DFT results

crystal; space group; system; method; remark; result
cubic ZnS; -; point defect Au_i; DD-RSH-CAM; "a lower state may be missing; this method missed its lab check"; "upper limit of the stable charge-state range 1 e; lowest stable charge state -1 e"
B-Nb2O5; C2/c; interstitial Ni; HSE06; "a further charge may be stable; a lower state may be missing; this method missed its lab check"; "upper limit of the stable charge-state range 4 e; lowest stable charge state 0.00 e"
YAG (Y3Al5O12); Ia-3d, no. 230; point defect Ce_Y; HSE06; not checked against measurements; upper limit of the stable charge-state range 1 e
alpha-Al2O3; R-3c, no. 167; point defect Ba_Al; DD-RSH-CAM; "a charge may not be stable; a lower state may be missing; a further charge may be stable; this method missed its lab check"; upper limit of the stable charge-state range 2 e
C-type Sc2O3; -; point defect K_Sc, Wyckoff 8a site, 6-fold coordinated by O, mean neighbour distance 2.12 Å; DD-RSH-CAM; -; "upper limit of the stable charge-state range 2 e; lowest stable charge state -2 e"
ordered Ga0.75Al0.25P; P-43m, no. 215; point defect Zn_Ga, alloy with ordered site occupancies; r2SCAN with HSE06 band edges; this method missed its lab check; "upper limit of the stable charge-state range 0.00 e; lowest stable charge state -1 e"
antiferroelectric PbZrO3; -; point defect Co_i; r2SCAN with HSE06 band edges; "a lower state may be missing; a further charge may be stable"; upper limit of the stable charge-state range 5 e
ordered inverse spinel Zn2SnO4; P4122, no. 91; point defect Ni_Sn; r2SCAN with HSE06 band edges; "a further charge may be stable; a lower state may be missing; the carriers may be the host's own; a charge may not be stable; this method missed its lab check"; upper limit of the stable charge-state range 2 e